Formula & Space group & Case & Method & Remark & Result \\
\hline
amorphous In-Zn mixed oxide with a molar In-to-Zn ratio of 1:5 & - & Zn atom (bonded to 5 O at 1.99 to 2.21 Å), no defects, quench #5 & HSE06 on r²SCAN geometries & such values missed their lab check; a learned potential made the glass & electric quadrupole interaction constant C_Q(⁶⁷Zn) 13.6 MHz \\
rutile SnO$_{2}$ & - & complex of tin-site tantalum and tin-site aluminum, lowest-energy structure taken separately for each charge & HSE06 & not checked against measurements & (+/0) level relative to the valence band maximum 0.39 eV; pressure coefficient of the (+1/0) transition level relative to the valence band maximum -7 meV/GPa; pressure coefficient of E$_{C}$ − ε(+1/0) 62 meV/GPa \\
α-GaN & - & complex of a missing nitrogen atom and gallium-site zinc, μ$_{tot}$(q = +1) = 1 μB, μ$_{tot}$(q = 0) = 0 μB & DD-r²SCAN + one-dimensional multiphonon theory with HSE06 coupling & one charge is never the lowest (negative U); from an extrapolated curve; such values missed their lab check badly, and real capture can be far faster & direct multiphonon hole capture cross-section at 300 K, charge state 0 7.3e-16 cm² \\
wurtzite GaN alloyed with Zn and Sn at 8.33% and 8.33% of the cation sites, respectively & - & zero external stress, single Ga$_{40}$Zn$_{4}$Sn$_{4}$N$_{48}$ SQS cell, lowest-lying free (unconstrained) switching path found, 48-f.u. cell & r²SCAN+rVV10 & - & volume per cation site at the transition state 23.86 Å3; lattice parameter ratio c/a of the transition-state structure 1.640; computed bandgap energy (at the transition state) 1.34 eV \\
near-interface Ga vacancy in a pseudomorphic Al$_{0.5}$Ga$_{0.5}$N/GaN(0001) heterostructure & - & depth 3.6 Å in GaN, interface 1 = Ga-polar (0001) GaN meeting Al$_{0.5}$Ga$_{0.5}$N, 4 N nearest neighbours & HSE06 & one site in one model; the defect moves or rebonds away from this site; includes a wider rearrangement of the stack; this method missed its lab check & trap energy E$_{T}$ − E$_{V}$ for the +4/+3 transition, with respect to the GaN valence band 0.17 eV; trap level (+4/+3) below E$_{C}$ of GaN 3.04 eV; trap energy E$_{T}$ − E$_{V}$ for the +4/+3 transition, with respect to the Al$_{0.5}$Ga$_{0.5}$N valence band 0.60 eV; trap level (+4/+3) below E$_{C}$ of Al$_{0.5}$Ga$_{0.5}$N 3.55 eV \\
interstitial oxygen near the interface between amorphous HfO$_{2}$ and the underlying amorphous SiO$_{2}$ & - & depth of 5.3 Å in amorphous HfO$_{2}$ from interface 1, 2 O neighbor(s) in charge state +2, 3 Hf neighbor(s) in charge state -2 & TASK & one site in one model; a metastable level in HSE06; the glass itself may hold the carrier; the defect moves or rebonds away from this site; the same calculation in HSE06 missed its lab check & thermodynamic charge-state transition energy (-1/-2) measured from the valence band top of amorphous HfO$_{2}$ 0.57 eV \\
hexagonal Ti & #194 & interstitial sulfur ($\mathrm{S_{i}}$) diffusion, 2D migration within the (001) plane, highest saddle point, S with 6 Ti neighbours, host Ti relaxed off-site & r²SCAN & - & lower S vibrational frequency ħω normal to the jump path in a rigid host lattice 41 meV; energy ħω of the higher of the two S modes transverse to the diffusion path (frozen lattice) 57 meV \\
amorphous In-Ga mixed oxide with a molar In-to-Ga ratio of 1:5 & - & O atom (neighbours Ga at 1.84 Å (which has 5 O), Ga at 1.96 Å (5 O), Ga at 1.98 Å (5 O), Ga at 2.21 Å (5 O)), undefected host, quenched structure no. 8, broadening width 1 eV, energies corrected to reproduce the experimental peak in ZnO & r²SCAN with a full core hole & such values missed their lab check; a learned potential made the glass & rising-edge energy at 0.25 Mb in the O K-edge absorption spectrum 532.96 eV; O K-edge XAS centroid (528–548 eV) 539.34 eV; O K-edge XANES peak energy (peak 1 of 4) 534.5 eV; absorption peak position E$_{peak}$ at the O K edge (peak 2 of 4) 539.6 eV; energy of the 3rd of 4 absorption maxima at the oxygen K edge 541.8 eV; 4th peak energy in O K-XANES (of 4 peaks) 545.2 eV \\
amorphous SiO_x (x = 1.5) in a supercell of composition Si$_{44}$O$_{66}$ & - & reaction Si-O + H2 → Si-H + H-O of one molecule with one Si-O bond, at one 1.65 Å bond picked for a low product, with the attacked Si bonded to 2 O and 2 Si, and the leaving O to 2 Si at an angle of 153° to the bond & rev-vdW-DF2 on r²SCAN+rVV10 geometries & the same calculation in r2SCAN+rVV10 missed its lab check on reaction energies; the glass is a bond-switching model & product-state energy with the free molecule plus empty glass as the zero of energy (negative = more stable) 0.62 eV \\
low quartz (SiO$_{2}$) & - & complex of an interstitial sodium atom and silicon-site carbon, charge 0, spin 1/2, about C1 symmetry, nucleus: Si with 4 O at 1.61 to 1.62 Å, 2.9 Å from the atom with the most spin & r²SCAN on HSE06 geometries & the isotropic part lacks core polarization & isotropic HFCC of ²⁹Si -54.2 MHz; axial spin-dipolar term b of the ²⁹Si A-tensor (A∥ = a$_{iso}$ + 2b) -3.83 MHz \\
V_O + N near the interface of a-Al$_{2}$O$_{3}$ on bixbyite In$_{2}$O$_{3}$(001) & - & 4.7 Å deep in bixbyite-phase In$_{2}$O$_{3}$, relative to interface 1 & HSE06 & one site in one model; the passivant doesn't stay bonded at the defect & total spin magnetisation in charge state +5 0.00 μB; distance from the N atom to its nearest bonded neighbor, O, in the +5 charge state 1.214 Å; IAO-based partial atomic charge on N at total charge +5 0.37 e \\
β-Si$_{3}$N$_{4}$(0001) terminated by 6.0 NH$_{2}$ and 6.0 NH per nm², dosed with 5.3 HCl per nm² & - & one impact of a neutral 25 eV Ar atom, θ$_{i}$ = 0°, aimed at a spot 0.1 Å from the highest-lying Si atom, trajectory line 1.22 Å from H lying 4.1 Å above the top and 0.33 Å from H lying 3.1 Å above the top, T = 0 K, depth counted down from the host's highest atom, negative above it & r²SCAN molecular dynamics & the total energy wasn't well conserved; one trajectory, not a mean & E$_{kin}$ of the slab at 1.2 fs 0.00 eV; E$_{kin}$ of the slab at 7.1 fs 0.00 eV; E$_{kin}$ of the slab at 13 fs 0.02 eV; E$_{kin}$ of the slab at 19 fs 0.65 eV; E$_{kin}$ of the slab at 24 fs 3.67 eV; E$_{kin}$ of the slab at 26.5 fs 6.39 eV \\
layered hexagonal (held flat) AlN with Ca on 16.7% of the cation sites and Sn on 16.7% of the cation sites & - & stress-free, one quasi-random Al32Ca8Sn8N48 cell & r²SCAN+rVV10 & not checked against measurements & relative energy (wurtzite phase = 0) 246.3 meV per formula unit \\
transition state 2 for aqueous-phase rupture of the In–Sb bond by H₂O in an In(OH)$_{2}$(H$_{2}$O)-SbH$_{2}$ cluster representing InSb & - & 3 further explicit waters, in pure water, hydrolysis; at this point: H transfer & ωB97M-V/SMD//B3LYP-D4 & - & intrinsic atomic orbital (IAO) charge on the In center 1.57 e; IAO atomic charge on the departing Sb atom -0.09 e \\
zinc-blende GaAs & F-43m & interstitial Co, charge +1, 2 unpaired electrons & PBEsol & - & onsite force constant Φ$_{ii}$ of the cobalt atom along any direction 2.4 eV/Å² \\
(-111)-oriented HfF$_{4}$ surface & - & reaction Hf(C2H5)2* + 2 F* → Hf vacancy + HfF2(C2H5)2(g) at a top Hf atom (originally bonded to 6 F), surface area of 1.78 nm² per cell & rev-vdW-DF2//r²SCAN+rVV10 & not checked against measurements & energy required for desorption of the etch product 2.32 eV \\
reaction Ir(C2H4)2(Cp)* → Ir(cyclo[CCHCHCHCH])(C2H4)2* + H* on Ir(111) precovered with 1.9 (Cp) per nm² & - & in-plane cell area 1.61 nm² & harmonic transition-state theory on optB88-vdW//rev-vdW-DF2 & the same calculation in rev-vdW-DF2 missed its lab check on clean surfaces' barriers; the layer has a lower arrangement that the search missed; the barrier may be too high, as the path starts above the reactants' lowest state; any barrier to entering the layer is left out; may be too fast, as any rise to the separated fragments isn't counted & log10 of the reactive uptake coefficient at 300 °C, excluding site blocking by the layer 0.0 \\
beta-SiC & - & complex of a missing silicon atom and silicon-site phosphorus, lowest-energy structure taken separately for each charge & HSE06 & not checked against measurements & lowest principal value of the elastic dipole tensor for q = -1, E$_{F}$ = E$_{VBM}$ (positive = expansive) -3.4 eV; intermediate principal value of the elastic dipole tensor (positive = expansive) for charge state -1, Fermi level at the VBM -3.0 eV; highest elastic dipole principal value for the defect with charge -1, Fermi level at the top of the valence band (expansion positive) 5.5 eV \\
β-Ga2O3 & C2/m & Co on Ga's site, on the Ga site with 6 O neighbours at a mean 2.00 Å, net spin 2 μB at charge 0 and 3 μB at charge -1, in a metastable form at charge 0 & HSE06 & a lower electronic state was found; such values missed their lab check & full width at half maximum of the emission band at 0 K for electron capture at charge 0 0.62 eV \\
gaseous TiF4(NH3) & - & name: amminetetrafluorotitanium & CCSD(T)//ωB97X-D3(BJ) & not checked against measurements & vertical ionization energy 12.91 eV; adiabatic ionisation energy (cation relaxes to weakly associated fragments) 10.39 eV; vertical electron affinity EA_v 0.17 eV; adiabatic electron affinity 1.11 eV \\
substitutional Mn at the Σ5(210)[001] symmetric tilt grain boundary in fcc Cu & - & 0.14 nm² of boundary per Mn atom, tensile test along the boundary normal at T = 0 K, in-plane lattice constants held fixed, 30-site bicrystal, shortest in-plane dimension 3.6 Å, boundary separation 12 Å & r²SCAN & - & mean lateral stress at the peak normal stress (tension positive) 11.5 GPa; boundary-plane shear stress at maximum normal stress 0.0 GPa \\
step CH$_{3}$OH* → CH$_{2}$OH* + H* on p-cymene-precovered Ru(10-15) (0.6 p-cymene/nm²) & - & 1.69 nm² cell, cymene: p-cymene & rev-vdW-DF2 & this method missed its lab check on clean surfaces' barriers; the search may have missed a lower arrangement of the layer; any barrier to entering the layer is left out & apparent activation energy relative to the gas-phase reactant -0.57 eV \\
protolytic elimination of HF from SiFI₃ + HI to form SiI₄ in the gas phase & - & - & transition-state theory with Eckart tunneling on r²SCAN-D4//ωB97X-D3(BJ) & the same calculation in ωB97M-V missed its lab check on rates & log10 of the high-pressure-limit rate constant (cm³ molecule⁻¹ s⁻¹) at 100 °C -38.7; log10 of the high-pressure-limit rate constant (cm³ molecule⁻¹ s⁻¹) at 200 °C -33.3; log10 of the high-pressure-limit rate constant (cm³ molecule⁻¹ s⁻¹) at 300 °C -29.8; log10 of the high-pressure-limit rate constant (cm³ molecule⁻¹ s⁻¹) at 400 °C -27.3 \\
hexagonal hafnium boride (HfB$_{2}$) & #191 & osmium diffusion via vacancies, on the Hf sublattice, in a pair with one Hf vacancy & PBEsol on r²SCAN geometries & the same calculation in r2SCAN missed its lab check; may not be converged with the cell's size; an upper bound & extrinsic diffusion activation energy (fixed vacancy concentration) 4.97 eV \\